First-principles data

| compound | system | theory | remark | stable charge state at the VBM of GaN [e] | favored charge state under n-type-limit conditions, EF = EC of GaN [e] |
|---|---|---|---|---|---|
| N vacancy near the pseudomorphic Al0.25Ga0.75N/GaN(0001) interface | 4.1 Å into the Al0.25Ga0.75N from interface 2, the N face, (000-1), of GaN against Al0.25Ga0.75N, at a site bonded to 1 Al + 3 Ga | HISS | one site in one model; shallow levels aren't counted | 3 | -1 |
| near-interface N vacancy in SiO2/GaN(1-100) | 3.4 Å from the interface 2 plane, in GaN, coordinated to 4 Ga | hybrid DFT (HSE06) | one site in one model; shallow levels aren't counted | 3 | -1 |
| H interstitial near the Al2O3/GaN(0001) interface | 2.5 Å inside GaN from interface 1, where its (0001) Ga face meets Al2O3, bonds to 1 N in charge state +1 and to 2 Ga in charge state -1 | HISS | one site in one model; shallow levels aren't counted; its depth differs with its charge | 1 | -1 |
| two-Si-backed N dangling-bond trap near Si3N4 on polar-face GaN | 3.4 Å into amorphous Si3N4 from interface 2 (N face, (000-1), of GaN) | HISS | one site in one model; shallow levels aren't counted; the defect moves or rebonds away from this site | 1 | -1 |
| N dangling bond (backed by three Ga) with S in place of the N near the interface of Al2SiO5 on GaN(0001) | 1.2 Å from the Al2SiO5/N-face GaN(000-1) interface (interface 2), on the GaN side | TASK | one site in one model; shallow levels aren't counted | 1 | 0.00 |
| interstitial H in the near-interface region of a pseudomorphic Al0.5Ga0.5N/GaN(0001) heterostructure | 5.3 Å inside GaN from interface 1, where its (0001) Ga face meets Al0.5Ga0.5N, bonds to 1 N in charge state +1 and to 3 Ga in charge state -1 | DFT (r2SCAN) | one site in one model; shallow levels aren't counted | 1 | -1 |